DFT results

1. ordered Sn0.125Si0.875 [P3m1, trigonal]: GFN1-xTB (tight binding) V/N 23.0 Å^3/atom